DFT results

Si₇C (Amm2, No. 38), antimony-for-silicon substitution (Sb_Si) (site 5 of 5), 1 out of 28 by PW91 (remark: doubtful) → electronic DOS in a window of about ±0.4 eV centered on the Fermi energy 0.140 states/eV per atom
AlGa₂NP₂(100) surface (Imm2, No. 44), slab thickness = 3.6 Å by PBE0@PBE → computed smallest valence-to-conduction band gap at the same k-point 2.676 eV
bcc Fe by LDA → electronic DOS in a window of about ±0.2 eV centered on the Fermi energy 0.917 states/eV per atom, Fermi velocity averaged over the Fermi surface 4.127 10⁵ m/s, near-E_F spin polarization 44.29 %, highest spin moment of any atom 2.226 μB [measured: ordered moment 2.18 μB (for Fe, spin moment, 3d plus 4s, neutron diffraction)]
NaCuAs (P63/mmc), neutral As vacancy, 24-atom cell by GGA-PBE (remark: doubtful) → electronic DOS in a window of about ±0.4 eV centered on the Fermi energy 0.418 states/eV per atom
SnGe2 (P3m1), B substituting for Ge (next to 4 Ge), 1 in 16 by GGA-PBEsol → a-axis lattice constant 4.155 Å, c lattice constant 10.28 Å, average distance from the dopant site to its 4 nearest neighbors 2.196 Å, per-atom volume change ΔV/V_0 -4.028 %
Ga2AlAsSb2 (Imm2), (100) surface, 6.4 Å film by SCAN → conduction band minimum below the vacuum level 4.7 eV
In₃K (Fm3̄m, No. 225) by MACE-MPA-0 (machine-learned potential) → formation energy 0.0 eV atom⁻¹
chalcopyrite CdGeP2 (I-42d) by HSE06@PBE → computed bandgap energy 1.6 eV [measured: band gap 1.72 eV (chalcopyrite, 298 K, direct)]